Simulation summary

Within PBEsol, TiSiC2 in P3m1 is found to have a calculated lowest direct band-gap energy E_dir of 0.656 eV.